Computed values

Sn3Si5 [P3m1]; PET-MAD-S 1.6 (machine-learned potential); Hill shear modulus 32.70 GPa; Young's modulus E in the Hill approximation 83.66 GPa; elastic stiffness constant C11 103.0 GPa; elastic stiffness constant C12 42.32 GPa; elastic stiffness constant C13 34.80 GPa; elastic stiffness constant C33 142.0 GPa
W4SSe7 [P3m1], +2.4% biaxial strain in the (0001) plane, other dimensions held; LDA; CBM effective mass 0.46 m_0